Computed values

According to PBEsol, the BiAgPd$_{3}$(001) surface (P2$_{1}$/m) has a surface energy per unit area of 1.1 J/m^2.
At the G₀W₀@r2SCAN level, Bi$_{2}$Zr (I4/mmm) shows an inelastic lifetime τ of 2 eV electrons in the G0W0 approximation of 7.1 fs, an electron IMFP at 2 eV (G0W0) of 4.2 nm, an electron IMFP at 5 eV (G0W0) of 1.1 nm, an inelastic lifetime τ of 2 eV holes in the G0W0 approximation of 8.9 fs and a hole λ$_{inel}$ (2 eV, G₀W₀) of 4.9 nm.